Computed values

rhombohedral AlGa4P2As3 [R3m, rhombohedral] was studied in LDA, where its transverse speed of sound in a polycrystal equals 3.219 km/s and its elastic Debye temperature equals 384.5 K.